DFT results

Calculations on NMe3 adsorbed on W(110), with half a layer of O in threefold hollows (2×1) (molecularly adsorbed at 0.88 per nm²) with vdW-DF2 (remark: not checked against measurements) yield an adsorbate binding energy Eb (more negative = stronger binding) of -0.74 eV.
With r²SCAN+rVV10, we obtain for wurtzite-structure GaN with 41.7% of its cation sites occupied by Sc (zero stress, single Ga28Sc20N48 SQS, homogeneous polarization switching via the nonpolar h-BN-like phase) a saddle-point volume per cation site of 23.78 Å³, a c/a ratio at the transition state of 1.294 and a calculated band gap (at the transition state) of 2.09 eV.
With PBEsol on r²SCAN+rVV10 geometries, we obtain for an isolated slab with 6 metal-atom layers built from bulk P21/c ZrO2 in the (010) orientation (HCl coverage of 1 per 27 Å² on each side) (remark: not checked against measurements) a surface energy (mean of both faces, relative to the crystal and free HCl at 0 K) of 0.63 J m⁻², an excess energy over the bulk monoclinic (P21/c) polymorph and free HCl molecules at 0 K of 176.3 meV per cation and a total-energy change on adsorption per HCl added to the pristine slab (negative if stabilizing) of -1.168 eV.
Calculations on a short-circuited CoAl/BaTiO3/CoAl (001) heterostructure with Co-terminated CoAl and with BaTiO3 in the tetragonal P4mm phase (16 cation planes thick, ending in TiO2 below and BaO above, CsCl-type CoAl strained to fit the film, abrupt single-domain model, at the top electrode) with spin-polarized r²SCAN+rVV10 on geometries relaxed without spin (remark: the same calculation in r2SCAN+rVV10 missed its lab check; carriers spilled into the film in r2SCAN+rVV10, so barriers and fields reflect a pinned band edge, not the interface; sensitive to spin; includes any change in the interface's bonding) yield a change in electron Schottky barrier height on polarization reversal (P away from minus toward the electrode) of 0.34 eV.
Calculations on the gas-phase dissociative ionization e⁻ + AlHEt2 → AlHEt⁺ + C2H5 + 2 e⁻ with PBE0-D3(BJ)//ωB97X-D3(BJ) (remark: not checked against measurements) yield a 0 K thermochemical threshold energy of 9.66 eV.
Calculations on BCl3 + Si2H6 → BHCl2 + SiH3SiH2Cl (gas-phase ligand exchange) with ωB97M-V//ωB97X-D3(BJ) (remark: not checked against measurements) yield a ΔH‡ (298 K, singlet path, vs. separated reactants) of 92.7 kJ mol⁻¹.
Calculations on YIr2Si2 (P4/nmm) (r2SCAN structure) with r²SCAN with spin–orbit coupling + Boltzmann transport with a constant mean free path (remark: the same calculation in r2SCAN missed its lab check; so anisotropic that a polycrystal's value can lie far from the mean) yield a 1/(e·abs(mean RH)) at 295 K of 16.3 ×10²² cm⁻³ and a Hall mobility μH at 295 K per nanometer of mean free path of 0.237 cm²/(V s).
Calculations on polar Pca2₁ Hf0.5Zr0.5O2 with cation-site fractions of 6.25% Sc and 3.12% W (relaxed lattice parameters and positions (zero stress), one Zr15Hf14Sc2WO64 SQS, no configurational averaging) with PBEsol (remark: not checked against measurements) yield an a-axis lattice parameter of 5.238 angstrom, a b of 5.024 angstrom and a unit-cell dimension along the c axis of 5.051 angstrom.
Calculations on gaseous Sb(SiMe3)3 (name: tris(trimethylsilyl)antimony) with ωB97M-V//ωB97X-D3(BJ) yield a Sb 5p contribution to the orbital from which the electron is removed in vertical ionisation of 71 %, a Si 3p contribution to the orbital from which the electron is removed in vertical ionisation of 8 %, a C 2p contribution to the orbital from which the electron is removed in vertical ionisation of 8 %, a Sb 5s contribution to the orbital from which the electron is removed in vertical ionisation of 8 % and a √⟨r²⟩ of the orbital emptied upon vertical ionization of 2.1 angstrom.
Calculations on a Si atom (bonded to 5 O at 1.66 to 1.81 Å; 1.8 Å from the defect's centre; 3.9 Å into the amorphous SiO2 from the interface) at an O dangling bond (backed by one Si) (charge -1; 3.1 Å into the amorphous SiO2 from the interface) in a stack of SiO2 on (001) silicon (model 4) with PBEsol ΔSCF on HSE06 geometries (remark: atoms' shifts narrowly missed their lab check; one small model of the interface; the frozen core made Si's shifts 12% too large in test molecules; includes this model's interface dipole) yield a Si 2p binding energy shift with respect to the average in the interior of defect-free silicon of 2.86 eV, a Si 2p ΔBE (initial-state part, ref. mean BE inside the Si without the defect) of 0.76 eV and a Si 2p BE shift due to core-hole screening, relative to the mean line inside the Si in the absence of the defect of 2.10 eV.
With r2SCAN, we obtain for cleavage along the (10-11) plane of hexagonal Be (beryllium) (P6_3/mmc) (interlayer spacing 1.43 Å at the cleavage plane) a decohesion stress at 0.15 Å opening without atomic relaxation of 18.6 GPa, a decohesion stress at 0.3 Å opening without atomic relaxation of 29.9 GPa, a decohesion stress at 0.45 Å opening without atomic relaxation of 35.6 GPa, a decohesion stress at 0.6 Å opening without atomic relaxation of 37.8 GPa, a decohesion stress at 0.8 Å opening without atomic relaxation of 34.3 GPa and a decohesion stress at 1.05 Å opening without atomic relaxation of 21.5 GPa.
With ωB97X-D3(BJ), we obtain for the Al(C2H5)3 + HCl → Al(C2H5)2Cl + C2H6 TS (protolysis, gas phase) (reaction path with spin multiplicity 1) a H···C separation in the nascent bond of 1.72 angstrom and a BO_Mayer(H–C) of the forming bond of 0.15.
Calculations on monoclinic (P21/c) Hf0.5Zr0.5O2 with La on 3.12% and Ga on 3.12% of cation sites and compensating vacancies on 1.56% of O sites (relaxed lattice parameters and positions (zero stress), one Hf15Zr15LaGaO63 SQS, no configurational averaging) with PBEsol (remark: not checked against measurements) yield a shortest axis of the pseudocubic unit cell of 5.120 angstrom, an intermediate-length cell edge in the pseudocubic setting of 5.187 angstrom and a max(apc, bpc, cpc) of 5.301 angstrom.
With PBEsol, we obtain for interfacial H at coincident Cu(111)/w-AlN(0001) (Al-terminated) (1 solute per 0.72 nm², 13:9 surface unit cell match, twist angle 13.9°, AlN strain -2.2% and -2.2%) (remark: not checked against measurements; an idealized interface, with no sites tried inside the AlN) an E_seg at the most stable segregation site, relative to an interstitial site in bulk Cu (negative if bound) of -0.27 eV.
With r²SCAN+rVV10, we obtain for an isolated slab with 6 metal-atom layers built from bulk P21/c ZrO2 in the (-111) orientation (bare, doped with 1 Si for Zr per 44 Å² cell, dopants in the second cation layer) (remark: not checked against measurements) an avg. effective CN of Si of 4.0, a mean silicon bond length ⟨d⟩ of 1.657 angstrom, a mean net atomic charge of Si from Bader analysis of 3.19 e and a change in bond vectors far from the dopant atoms (mean) of 0.02 angstrom.
With HSE06 + one-dimensional multiphonon theory, we obtain for Au on Si's site next to In on Si's site in diamond cubic Si (Fd-3m) (net spin 2 μB at charge 0 and 1 μB at charge -1) (remark: the spin is unsure; from an extrapolated curve; other routes probably dominate; such values missed their lab check badly, and real capture can be far faster) an electron trapping cross-section at room temperature, direct multiphonon mechanism, trap charge 0 before capture of 7.2e-20 cm², an electron trapping cross-section at 150 K, direct multiphonon mechanism, trap charge 0 before capture of 6e-22 cm², an electron trapping cross-section at 450 K, direct multiphonon mechanism, trap charge 0 before capture of 6.8e-19 cm², a Cn (300 K, direct multiphonon capture, defect charge q = 0 before capture) of 1.5e-12 cm³/s and an activation energy of the electron capture cross-section near 300 K, charge state 0 of 0.16 eV.
With r2SCAN, we obtain for an O atom (bonded to 3 In at 2.05 to 2.15 Å) in amorphous In2O3 (a-In2O3) (pristine, quenched model 4) (remark: such values missed their lab check; a learned potential made the glass) a nuclear quadrupole coupling constant C_Q of ¹⁷O of 3.71 MHz and an EFG tensor asymmetry of 0.82.
Calculations on gaseous Cr(CO)4 (name: tetracarbonylchromium) with ωB97M-V//ωB97X-D3(BJ) yield a Cr 3d contribution to the orbital from which the electron is removed in vertical ionisation of 74 %, an O 2p contribution to the orbital from which the electron is removed in vertical ionisation of 15 %, a C 2p contribution to the orbital from which the electron is removed in vertical ionisation of 9 % and a √⟨r²⟩ of the orbital emptied upon vertical ionization of 1.5 angstrom.
Calculations on the band of the bend of OH bonded to Si (mixed with the Si-O stretch of OH bonded to Si; one mode per cell) at the reacting site after the step O-H* + SiHCl3 → O-SiHCl2* + HCl on amorphous SiO2 with 4.1 OH per nm² (1.5 nm² cell) with rev-vdW-DF2 (remark: such values missed their lab check in r2SCAN+rVV10; one small patch, and a learned potential made the glass; the product may have lower forms) yield a harmonic normal-mode frequency of 882 cm⁻¹.
With r2SCAN, we obtain for the Σ35 (513)[11-2] symmetric tilt grain boundary in fluorite NiSi2 (remark: a lower structure may exist) a distance from the center of the largest interstitial hole to the nearest nucleus of 2.33 angstrom.
With r²SCAN on r²SCAN+rVV10 geometries, we obtain for the reaction P=O + HF → P(F)-OH of one molecule with one P=O bond in phosphosilicate glass (PSG) with P:Si = 1:8 (Si32P4O74 model) (arithmetic mean across 3 typical bonds) (remark: the same calculation in r2SCAN+rVV10 missed its lab check on reaction energies; the glass is a bond-switching model) a reaction energy ΔE referenced to the isolated molecule and the bare glass, negative if favorable of 0.13 eV.
Calculations on IrCl3 + BH3 → IrHCl2 + BH2Cl (gas-phase ligand exchange) with r²SCAN-D4//ωB97X-D3(BJ) (remark: not checked against measurements; strong spin-orbit coupling is left out) yield a ΔrH(298 K) of -119.0 kJ mol⁻¹.
With r²SCAN+rVV10, we obtain for the reaction Si-H + H2O → Si-OH + H2 of one molecule with one Si-H bond in amorphous H12Si108 (a-Si:H, 10 at.% H) (at one 1.5 Å bond picked for a low product, with the attacked Si bonded to 1 H and 3 Si, and the leaving H to 1 Si, at the transition state) (remark: a learned potential made the glass) a ν_imag (rest of the glass frozen) of 1289 cm⁻¹, a Si(attacked)–H(leaving) distance of 1.75 angstrom, a distance between the attacked Si and the O of the molecule of 1.85 angstrom, an O(molecule)–H(transferred) distance of 1.15 angstrom and a leaving-H to transferred-H distance of 1.13 angstrom.
Calculations on the reaction MoOCl3* + H2 → MoHCl3(OH)* (with further changes of bonds) on amorphous HfO2 with 6.7 OH per nm², carrying the product of MoOCl4 → MoOCl3* + Cl* (1.19 nm² cell, gas at 10 Pa) with transition-state theory on optB88-vdW//r²SCAN+rVV10 (remark: not checked against measurements; one patch of a glass that a learned potential made; other bonds change too; the precursor's own reaction is doubtful; the product can fall back, so it assumes a further step that takes 1 s; the reference surface relaxed to a lower form; with estimated vibrations) yield a log10(r_net / s⁻¹) per site at 150 °C, competing reactions neglected of -18.9, a log10(r_net / s⁻¹) per site at 250 °C, competing reactions neglected of -14.9, a log10(r_net / s⁻¹) per site at 350 °C, competing reactions neglected of -13.4 and a log10(r_net / s⁻¹) per site at 450 °C, competing reactions neglected of -13.2.